formula; space group; system; method; result
TiMo; R-3m; -; PBEsol; formation energy per atom 0.17 eV per atom
TaNbSe₅; Cmcm; -; PBE; average volume per atom 40.1 Å³/atom
Pd₂MnNiO₄; P2/m; -; PBEsol; average volume per atom 10.6 Å³/atom
GeSi3C3Sn; Cm; +2% uniaxial strain along [100]; PET-MAD-S 1.6+D3(BJ) (machine-learned potential); average volume per atom 13.8 Å³/atom
ordered Sc₀.₅In₀.₅N; P-4m2; -; PBE; "elastic constant C33 158.0 GPa; elastic constant C44 61.42 GPa; Poisson's ratio (Voigt–Reuss–Hill average) 0.345; polycrystalline longitudinal sound velocity 6.098 km/s; transverse elastic wave velocity in the polycrystal 2.963 km/s; Debye temperature from elastic constants 399.7 K"
ordered Sn₀.₅Si₀.₅As; P3m1; -; LDA; "ρ 4.969 g/cc; avg. NN distance r_NN 2.503 Å; lattice constant a 4.436 Å; lattice constant c 5.818 Å; avg. NN distance at the Sn site (4 neighbors) 2.636 Å"
Pt3Cu4Al5; Cmm2; -; PBEsol; average volume per atom 14.0 Å³/atom
ordered Co₃Ge₀.₅Si₀.₅; P4/mmm; -; RPBE; calculated band gap 0.00 eV